formula & symmetry & case & theory & remark & result \\
\hline
Pd$_{20}$Te$_{7}$ & R-3 & Ag dopant on a Pd site ($\mathrm{Ag_{Pd}}$) (site 3 of 4), site fraction 1/20 & r2SCAN & doubtful: the result may have an error that comes from the set-up or the analysis & average distance from the dopant site to its 10 nearest neighbors 2.929 Å \\
TaSi$_{2}$ & P3$_{2}$12 & Ni dopant on a Ta site ($\mathrm{Ni_{Ta}}$), site fraction 1/9 & r2SCAN & doubtful: the result may have an error that comes from the set-up or the analysis & average distance from the dopant site to its 10 nearest neighbors 2.649 Å \\
LaAu$_{10}$Ag$_{2}$ & P-1 & Pb dopant on an Ag site ($\mathrm{Pb_{Ag}}$), site fraction 1/4 & r2SCAN & - & average distance from the dopant site to its 10 nearest neighbors 3.103 Å; change in cell volume per atom 3.377 % \\
InSn$_{2}$Br$_{5}$ & Fmmm & Zn dopant on an In site ($\mathrm{Zn_{In}}$), site fraction 1/4 & r2SCAN & doubtful: the cell's symmetry or starting geometry may have kept it from a lower structure & average distance from the dopant site to its 10 nearest neighbors 3.459 Å; change in cell volume per atom -1.814 % \\